Simulation summary

Q: What does DFT-PBEsol give for the (110) cubic Ru2CrSi surface (Fm-3m) (4.1 Å film) (remark: not the ground state)?
A: The surface energy γ is 2.6 J m⁻².

Q: What does DFT-r2SCAN give for the (11-20) rhombohedral NdNaS2 surface (R-3m) (4.1 Å film)?
A: The electron affinity (EA) is 3.6 eV.